α-quartz SiO2 (P3221), F on O's site next to Zr on Si's site, charge -1, atom: Zr with 3 O at 1.96 to 2.01 Å and 1 F at 1.99 Å, part of the defect; r²SCAN ΔSCF (remark: such values missed their lab check, which had only other elements); core-level Zr 3d binding-energy shift (relative to Zr on Si's site at charge 0) -1.66 eV; initial-state part of the Zr 3d shift (relative to Zr on Si's site at charge 0) -1.32 eV; final-state (screening) part of the Zr 3d shift (relative to Zr on Si's site at charge 0) -0.34 eV
product complex of the gas-phase ligand exchange Al(CH3CH(CH3)O)(CH3)2 + SiH2Cl2 → Al(CH3CH(CH3)O)(CH3)Cl + SiH2ClCH3, singlet state; PBE0-D3(BJ)//ωB97X-D3(BJ) (remark: not checked against measurements); enthalpy at 298 K relative to the separated reactants -122.6 kJ/mol
α-aluminum fluoride, Mo_{Al}; r²SCAN with HSE06 band edges (remark: less sure for a partly filled d or f shell; an unsure finite-size correction; the host's gap may be too narrow); transition level above valence band (+2/+1) 2.47 eV; transition level below conduction band (+2/+1) 8.05 eV
silicon (111) surface, initially bare with a (2×2) adatom and rest-atom structure, with 7.8 × 10¹⁴ H atoms/cm² adsorbed, reaction H(g) → H(surface), 1.53 nm^2 surface supercell; r²SCAN+rVV10 (remark: this method missed its lab check on metals; a rebuilt layer, which a real surface needn't reach); mean reaction energy (from zero up to this coverage) -3.28 eV
bcc Mo(100) under a thin melt-quenched SiO2 layer, layer of 40 atoms per nm², mean of 2 samples, 159 Å² surface cell; r2SCAN (remark: not checked against measurements; a learned potential made the layer; the bare face reconstructs in this cell); fraction of reflected electrons that keep their in-plane wavevector 0.47; fraction of electrons reflected into another band 0.43
cubic tantalum carbide, J ⟂ [110] within the (001) surface plane, single crystal, Fuchs-Sondheimer-type diffuse surfaces with p = 0; r²SCAN + a Boltzmann size-effect model (remark: not checked against measurements; its bulk resistivity comes from a calculation that missed its lab check; the phonons aren't converged); thin-film resistivity at 295 K (5 nm thick) 25.3 μΩ cm; thin-film resistivity at 295 K (10 nm thick) 23.1 μΩ cm; thin-film resistivity at 295 K (20 nm thick) 22.0 μΩ cm
bimolecular oxidative-addition reaction between Mo(CO)5(g) and Si2H6(g) producing Mo(SiH3)2(CO)5(g); ωB97X-D3(BJ) (remark: the bond is only partly broken in the product); reaction entropy at 298 K and 1 bar -173.6 J/(mol K); zero-point contribution to the reaction enthalpy 11.1 kJ/mol
Pt (111), bare, reaction Ru(chd)(CO)3 → RuC9H8O3* (in which its Ru-C bond parts; Ru(chd)(CO)3 = tricarbonyl(1,3-cyclohexadiene)ruthenium), 1.07 nm² supercell, gas pressure 10 Pa; transition-state theory on optB88-vdW//r²SCAN+rVV10 (remark: r2SCAN+rVV10 missed its lab check on sticking probabilities; its electronic state is in doubt; the adsorbed molecule has a nearly broken bond; the saddle may be that of another motion; with estimated vibrations); log10 of the net rate per site in s⁻¹, ignoring competing reactions (150 °C) -9.0; log10 of the net rate per site in s⁻¹, ignoring competing reactions (250 °C) -4.7; log10 of the net rate per site in s⁻¹, ignoring competing reactions (350 °C) -1.9; log10 of the net rate per site in s⁻¹, ignoring competing reactions (450 °C) -0.7
a-In-Zn-O (cation ratio In:Zn = 1:1), O atom (neighbours Zn at 1.96 Å (which has 5 O), Zn at 1.97 Å (4 O), Zn at 2.04 Å (4 O), In at 2.17 Å (6 O)), quenched structure 2, no defects, broadening of 1 eV, energy axis shifted so the ZnO peak matches experiment; LAK with a full core hole on r²SCAN geometries (remark: such values missed their lab check; a learned potential made the glass); onset of the O K-edge absorption (where the cross-section reaches 0.25 Mb) 531.95 eV; centroid of the O K-edge absorption (over 528 to 548 eV) 538.58 eV; peak energy of the O K-edge absorption (1st of 3 peaks) 534.7 eV; peak energy of the O K-edge absorption (2nd of 3 peaks) 538.9 eV; peak energy of the O K-edge absorption (3rd of 3 peaks) 545.5 eV
bare AlN(10-10) with adsorbed AlMe2Cl, coverage 1.08 per nm², reacted: split into AlCH3Cl (on Al and N) and CH3 (on Al), 1 Al-C bond opened; rev-vdW-DF2//r²SCAN+rVV10 (remark: not checked against measurements; counts from the monomer, though the vapour can be largely dimers; other products may be lower); reactive adsorption energy from the gas (negative if exothermic) -3.50 eV
hydroxylated β-Ga2O3(010) surface (5.8 terminal OH nm⁻², 5.8 bridging OH nm⁻²), reaction O-H* + O-GaEt2* → (O)2GaEt* + C2H6 (later ligand exchange; following O-H* + GaEt3 → O-GaEt2* + C2H6; the grafted Ga is bonded to one O and one OH of the surface), periodic surface cell, 1.37 nm²; transition-state theory on r²SCAN+rVV10 (remark: this method missed its lab check on barriers); log10 of the rate constant of crossing the barrier in s⁻¹ (100 °C) 5.7; log10 of the rate constant of crossing the barrier in s⁻¹ (200 °C) 7.3; log10 of the rate constant of crossing the barrier in s⁻¹ (300 °C) 8.3; log10 of the rate constant of crossing the barrier in s⁻¹ (400 °C) 9.1
clean Si(001)-2x1, reaction AsH3(g) → AsH2* + H* (dissociative adsorption) at the two atoms of one dimer (bare Ge and bare Ge), periodic surface cell, 2.36 nm²; r²SCAN+rVV10 (remark: not checked against measurements; the adsorbed state is at another site); adsorption energy before reaction (negative if bound) -0.98 eV